Formula, Space group, experimental value, Method, Bulk modulus K [GPa]
rubidium, "Im-3m, No. 229", bulk modulus 2.5 GPa (bcc), r2SCAN+D3(BJ)+SOC, 3